Within r2SCAN+D3(BJ), orthorhombic Cu2WP2Cl2 (Fmm2) is found to have a cell volume per atom of 22 Å^3/atom.
Within hybrid DFT (HSE06), a neutral Ge monovacancy (V_{Ge}) in hexagonal Cs2TiGe3O9 (P63/m) (30-atom cell) is found to have a computed ε(lowest unoccupied) − ε(highest occupied) of 0.186 eV, a total spin magnetic moment of the cell of 4 Bohr magnetons and a largest atomic spin magnetic moment of 0.979 Bohr magnetons.
Within HSEsol, the (010) surface of monoclinic magnesium metavanadate (MgV2O6) (C2/m) (6.9 Å film) is found to have an ionization potential (IP) of 8.8 eV.
cubic ordered GaSb0.75P0.25 (P-43m) was studied in DFT-PBE, where its cell volume per atom equals 28 Å^3/atom.
VCoSi (F-43m) was studied in DFT-PBE, where its a-axis length equals 5.417 angstrom, its ρ equals 5.765 g/cc, its avg. NN distance rNN equals 2.346 angstrom and its avg. distance from Si to its 4 NNs equals 2.346 angstrom.
A neutral P interstitial in GaP (R-3m) (28-atom cell, Ga-rich) was studied in DFT (LDA), where its formation energy equals 3.4 eV.
A sheet of monoclinic WMoSe3Te (C2/m) (2 layers) was studied in DFT (r2SCAN), where its E_vac − E_CBM equals 3.7 eV.
Within DFT-PBEsol, monoclinic Ag3AuHg4Te4I4 (Pm) is found to have a ρ of 7.399 g/cc, an avg. NN distance rNN of 2.725 angstrom, an a-axis length of 10.05 angstrom, a b-axis lattice constant of 4.893 angstrom, a unit cell dimension c of 10.68 angstrom and a lattice parameter β (conventional cell) of 90.75 °.